crystal; space group; case; method; remark; result
ZrSiO4; I41/amd; P on Si's site next to a vacancy of O, charge +1, atom: Zr with 7 O at 2.06 to 2.27 Å, 2.2 Å from the defect; HSE06 ΔSCF on r2SCAN geometries; such values missed their lab check, which had only other elements; Zr 3d core-level shift relative to the perfect crystal 0.40 eV
gas-phase dissociative electron attachment e⁻ + ZrH(iPr)3 → ZrH(iPr)2 + iPr⁻; -; -; r2SCAN-D4//ωB97X-D3(BJ); not checked against measurements; minimum energy thermochemically required for the reaction at 0 K 2.94 eV
S replacing Si at the (114)[1-10] STGB in C11b WSi2; -; Si substitutional site, 3.5 Å off the boundary plane, 1 solute/0.82 nm²; DFT-r2SCAN; not checked against measurements; solute binding energy relative to a substitutional site in bulk WSi2, negative if bound -0.55 eV
AlAs; No. 216; recoiling As atom, PKA coordinated by 4 Al, 144-atom supercell, 0 K, recoil direction [0.17 -1 0.01], 48° from the direction to a bonded neighbor, impact parameter 1.6 Å with the Al atom 4.4 Å ahead; r2SCAN molecular dynamics; -; "max. KE of any other atom (E_PKA = 6.91 eV) 0.8 eV; max. KE of any other atom (E_PKA = 8.29 eV) 1.3 eV; max. KE of any other atom (E_PKA = 9.95 eV) 1.0 eV; max. KE of any other atom (E_PKA = 11.9 eV) 1.2 eV; max. KE of any other atom (E_PKA = 14.3 eV) 1.8 eV; max. KE of any other atom (E_PKA = 15.7 eV) 1.6 eV"